First-principles data

r2SCAN gives a (10-1)-oriented monoclinic Ga2Si2O7 surface (space group C2/c) a γ_surf of 0.87 J m⁻².